formula; symmetry; functional; magnetic moment per atom [μ_B/atom]
Ge2Mg2Sc; P-3m1, No. 164; r2SCAN; 0.0